With r2SCAN, we obtain for a Si dangling bond (backed by three C) with added F near the interface of SiO2 on 4H-SiC(1-100) (0.4 Å into the 4H-SiC from interface 2) (remark: one site in one model; the site was built around H, so may be tight; a lower structure may be missing; not checked against measurements) a binding energy (positive if bound) relative to interstitial F 5.1 Å into the 4H-SiC (Fermi level at the VBM of 4H-SiC) of 4.54 eV, a binding energy (positive if bound) relative to interstitial F 5.1 Å into the 4H-SiC (Fermi level at mid-gap of 4H-SiC) of 5.68 eV and a binding energy (positive if bound) relative to interstitial F 5.1 Å into the 4H-SiC (Fermi level at the CBM of 4H-SiC) of 4.89 eV.